Simulation summary

DFT (r2SCAN) predicts that a Ga vacancy with 3 extra H atoms near the Al2O3/GaN(0001) interface (distance from interface 1 0.8 Å, within GaN, (0001) Ga-face in contact with Al2O3) (remark: one site in one model; shallow levels aren't counted) has a stable charge state for E_F from E_V to E_C in GaN of 0.00 e.